* Bi4GeSe7 (P-3m1): HSE06 hybrid DFT calculated band gap 0.86 eV
* Tl2RuBr2Cl4 (C2/m): r2SCAN+rVV10 calculated band gap 0.17 eV